Simulation summary

HSE run on SrIn2P2 (P21/m) finished: theoretical band gap Eg = 1.00 eV
r²SCAN+rVV10 run on Ba₆P₃S (P2₁/c) finished: PDOS(EF) of barium 5d orbitals per eV per atom of Ba = 0.34, PDOS(EF) of phosphorus 3p orbitals per eV per atom of P = 0.084, PDOS(EF) of sulfur 3p orbitals per eV per atom of S = 0.047
r²SCAN run on LaAg3S3 (R-3) finished: average Bader volume of Ag = 20.5 Å^3, average Bader volume of La = 20.6 Å^3, average Bader volume of S = 25.8 Å^3
r²SCAN+rVV10 run on AuAg₂NaCl₈ (P2/m) finished: electron effective mass me* along the b direction = 4.5 mₑ, me* (20° from [101̄]) = 12 mₑ
r²SCAN run on OsLi₂Na₂O₆ (P3̄1m) finished: ab-plane effective electron mass = 1.9 mₑ, electron effective mass along the c axis = 1.7 mₑ
r²SCAN run on CaPdGa (Pnma) finished: density of electronic states at εF = 0.57 per eV per atom
r²SCAN run on FeMn₂Hf₃ (P4/mmm) finished: average net Bader charge per Hf atom = 1.02 e, average net Bader charge per Mn atom = -0.89 e, average net Bader charge per Fe atom = -1.29 e
r²SCAN run on Sn₃In₃Sr₂ (Pmmm) finished: first-neighbor distance r(In–In) = 3.36 angstrom, minimum Sr–Sn interatomic distance = 3.37 angstrom, minimum In–Sn interatomic distance = 3.40 angstrom